| compound | symmetry | system | functional | DOS within ~0.2 eV of EF [states/eV per atom] |
|---|---|---|---|---|
| Nb2W2Mo | #12 | (001) plane strained biaxially by -2% | DFT (PBE) | 0.502 |